Crystal, Space group, System, Functional, Remark, Result
Ge2SbGaTe5, P3m1, "Mg substituting for Ga, 1 in 4", rev-vdW-DF2, -, a-axis length 4.201 Å; c-axis lattice parameter 16.78 Å; avg. dopant–NN distance (6 neighbors) 2.948 Å; atomic volume change ΔΩ/Ω_0 0.743 %
lanthanum yttrium oxide (LaYO3), P-3m1, -, DFT (LDA), -, a-axis length 3.752 Å; c-axis lattice parameter 11.67 Å; density ρ 6.442 g/cm3; average nearest-neighbor distance ⟨d_NN⟩ 2.313 Å; minimum interatomic distance 2.219 Å
chalcopyrite copper gallium selenide (110), -, 5.9 Å film, PET-OMat-S (machine-learned potential), -, surface energy γ 0.3 J m-2
lithium aluminium hydride (LiAlH4), P-43m, "(110) facet, 14.2 Å film", DFT-r2SCAN, -, ionization energy 7.1 eV
CdHgBr4, P-4m2, "Ag substituting for Cd, under +2% of biaxial strain in the (001) plane, 1 in 4", PBE+D3(BJ), -, substitution energy E_sub 2.5 eV
MgCdTi2O6, R3, -, MACE-MPA-0 (machine-learned potential), -, transverse sound velocity v_t of the polycrystalline aggregate 3.434 km/s; θ_D from the mean sound velocity 511.0 K
TaMoS4, -, "P substituting for S (next to 1 Mo and 2 Ta) in a sheet, 12.5% P", DFT-PBE, doubtful, work function 5.9 eV
SnGeSSe, Pm, "neutral S vacancy (next to 3 Ge), 32-atom cell", rev-vdW-DF2, -, mean outward displacement of first-shell atoms from the defect site -0.287 Å; maximum atomic displacement in the host lattice 0.548 Å
ordered LiBr0.75Cl0.25, Pm-3m, -, PET-MAD-S 1.6 (machine-learned potential), -, G_VRH 19.30 GPa; isotropic Young's modulus in the Voigt–Reuss–Hill (VRH) scheme 47.49 GPa; mixing energy relative to LiCl and LiBr in the Fm-3m structure 10.96 meV/atom; ν_H 0.230; longitudinal acoustic velocity (polycrystalline average) 4.136 km/s; transverse sound velocity v_t of the polycrystalline aggregate 2.449 km/s
HfNb3Al2C2, P3m1, "neutral missing aluminum atom (v_Al) (next to 6 Al and 6 Nb), 32-atom cell", DFT-r2SCAN, -, mean outward displacement of first-shell atoms from the defect site -0.017 Å; maximum atomic displacement in the host lattice 0.078 Å
LaSbTe, P4/nmm, -, PW91, doubtful, D(E) averaged from about 0.2 eV below to about 0.2 eV above E_F 0.220 states/eV per atom
SnGeSi4 (010), Cm, "6.0 Å film, hydrogen-capped", DFT-PBEsol, -, ionization energy 4.8 eV